Calculated properties

HSE06 gives the oxygen vacancy paired with a lithium substitutional on gallium in β-Ga2O3 (C2/m) (charge +2, spin 1, on the Ga site with 4 O at a mean 1.84 Å and the O site with 3 Ga at a mean 1.91 Å, about Cs symmetry, nucleus: Ga with 6 O at 1.94 to 2.12 Å, 3.45 Å from the atom with the most spin, mean of 2 alike) a nuclear quadrupole coupling constant (NQCC) of gallium-69 of -20.1 MHz, a η of 0.24, a spin-up minus spin-down electron count in the atom's Voronoi cell of -0.001 electrons, a s-orbital spin population in the atom's PAW sphere of -0.001 electrons and a site-projected net spin of p character (PAW sphere) of -0.001 electrons.
PBEsol on HSE06 geometries predicts that an iron substitutional on gallium paired with a boron substitutional on gallium in gallium nitride (GaN) (charge -1, spin 2, about C1 symmetry, nucleus: Ga with 4 N at 1.91 to 1.97 Å, 3.19 Å from the atom with the most spin) has a nuclear quadrupole coupling constant (NQCC) of gallium-69 of -10.7 MHz and a spin-up minus spin-down electron count in the atom's Voronoi cell of 0.012 electrons.